DFT results

At the TASK level, Nb_Hf defect near the interface between amorphous HfO₂ and the amorphous SiO₂ beneath it (d = 0.2 Å from interface 2 into a-HfO₂, local coordination 7 × O) (remark: one site in one model; a metastable level in HSE06; not converged with the cell's size; the same calculation in HSE06 missed its lab check) shows a transition level above valence band of amorphous HfO2 (-1/-2) of 4.26 eV.
According to r2SCAN+rVV10, a surface O atom (bonded to H and 3 Zn; donating an H bond to O; 1.8 Å below the adsorbate-free surface's top heavy atom) beside reacted acetylacetone (enol) (split into C5H7O2 (on Zn) and H (on O)) on hydroxylated wurtzite ZnO(10-10), with 3.0 terminal OH, 3.0 bridging OH and 3.0 H2O per nm² (coverage 0.75 per nm²) (remark: other products may be lower) has a bond length O-H of 0.97 Å, a shortest bond length O-Zn of 1.96 Å, a longest bond length O-Zn of 2.17 Å and a hydrogen-bond length from H to its acceptor (donated to O) of 2.07 Å.